DFT results

formula & symmetry & method & formation energy from the elements [eV atom⁻¹] \\
\hline
KOsOCl4 & C2/m & r2SCAN+rVV10 & -1.28 \\
Sc₈PTe₄Se₃ & R3̄m, rhombohedral & r2SCAN & -1.58 \\
CH₃O₃PPb & R3̄, rhombohedral & r2SCAN+rVV10 & -1.23 \\
LaNi₄Bi₁₂ & Im3̄, cubic & r2SCAN+rVV10 & -0.13 \\
RaCaCl4 & P2/c & r2SCAN+rVV10 & -2.86 \\
Ba₂LaFe₂O₇ & I4/mmm, tetragonal & r2SCAN+U & -2.60 \\
CN₅S₅O₃F & P1̄, triclinic & r2SCAN+rVV10 & -0.20 \\
CaMg6MnO8 & P4/mmm & r2SCAN+U & -2.87 \\
Pd₂Au₈Zn & C2/m, monoclinic & r2SCAN & -0.11 \\
Sr₁₈Co₁₂O₃₅ & P1, triclinic & r2SCAN+U & -2.28 \\
Ti₄Bi₂N & I4/mmm, tetragonal & r2SCAN & -0.70 \\
Ce₂SBr₂ & R3̄m, rhombohedral & r2SCAN+rVV10 & -2.15 \\
DyIrGe & Pnma & r2SCAN & -1.03 \\
UPoO & P4/nmm, tetragonal & r2SCAN+rVV10 & -2.25 \\
Mg₃HfRh₄ & P4/mmm, tetragonal & r2SCAN & -0.74 \\
V₂WMo & Fm3̄m, cubic & r2SCAN & -0.10 \\
Cr₂VTe₄ & Cm, monoclinic & r2SCAN & -0.49 \\
Ca₃Au₄Ga₇ & C2/m, monoclinic & r2SCAN & -0.58 \\
NaLiSnBr₄ & Imma, orthorhombic & r2SCAN+rVV10 & -1.33 \\
Y₅ZnBi₂ & Pnma, orthorhombic & r2SCAN+rVV10 & -0.70 \\
C₁₈H₂₄Cl₂N₄O₂ & P1̄, triclinic & r2SCAN+rVV10 & -0.28 \\
KCrS₃ & Immm, orthorhombic & r2SCAN+rVV10 & -0.85 \\
Hf₄Se & I4̄2d, tetragonal & r2SCAN & -0.47 \\
RbK2AsO4 & I-42m & r2SCAN & -1.84 \\